Computed values

Lu2Te3 (Fddd) | r2SCAN | density 7.31 g/cm³ | cohesive energy 4.65 eV/atom [expt.: density 7.8 g/cm³]
(CNCl)(CCl4) (P21/m) | r²SCAN+D4 | density 1.88 g/cm³ | energy above competing phases 180 meV/atom
CaTa2F12 (P2/m) | r²SCAN+rVV10 | density 4.57 g/cm³ | cohesive energy 5.62 eV/atom
double perovskite Cs2AgAuCl6 (I4/mmm) | PBE | density 4.05 g/cm³ | cohesive energy 2.70 eV/atom